Simulation summary

When an ordered monolayer of the carboxylic acid C13H26O2 (R-COOH → RCOO* + ½ H2, R = dodecyl) on bare WC(0001), ending in W (3.9 molecules/nm², 2 per cell) is calculated with optB88-vdW on rev-vdW-DF2 geometries (remark: not checked against measurements; a carboxylate has bent over, and binds through its carbon too), the monolayer formation energy per molecule from the uncoated substrate and the vapor (negative values favorable) is -3.30 eV.
When Ru(10-10) + 8.7 F/nm² (adsorbed on the bare surface) (0.92 nm² surface cell) is calculated with RPBE//r2SCAN+rVV10 (remark: its electronic state is in doubt; r2SCAN+rVV10 missed its lab check on level shifts; r2SCAN+rVV10's magnetism here may be an artefact), the work function is 6.22 eV and the modification-induced work function change, ΔΦ is 1.66 eV.